Calculated properties

We ran r2SCAN+rVV10 on Ba3SnP3 [P2_1/c, no. 14] and found that its rms displacement at 298 K (Ba, a) is 0.128 Å, its rms displacement at 298 K (Ba, b) is 0.125 Å, its rms displacement at 298 K (Ba, c) is 0.119 Å, its rms displacement at 298 K (Sn, a) is 0.098 Å, its rms displacement at 298 K (Sn, b) is 0.093 Å and its rms displacement at 298 K (Sn, c) is 0.089 Å.